First-principles data

1. indium monosulfide, nanosheet: PBE+D3 electron affinity 3.67 eV
2. AlSb (F-43m), (110) surface, 13.1 Å film: optB86b-vdW electron affinity 4.33 eV; vs measured: electron affinity 3.6 eV (single crystal, (110) face, 300 K)
3. molybdenum(IV) sulfide, neutral S on the Mo site (S_Mo) in a sheet, 36-atom simulation cell: PBE electron affinity 5.03 eV
4. ordered AlP0.75As0.25 (11-20) surface (R3m), 9.8-Å-thick slab: PBE+D3 electron affinity 4.61 eV
5. YSc2N3 (110) surface (I4/mmm), 6.9-Å-thick slab: PBE electron affinity 3.01 eV
6. MoSSe (P3m1), nanosheet, 3-layer slab: HSE06@PBE (remark: doubtful) electron affinity 3.47 eV
7. zinc-blende CdS (F-43m), (110) surface, 16.7 Å film: PBE electron affinity 4.62 eV; vs measured: CdS (P63mc): electron affinity 4.5 eV (n-type)
8. aluminum orthovanadate (100) surface (I-4m2), 7.4-Å-thick slab: PBE electron affinity 6.69 eV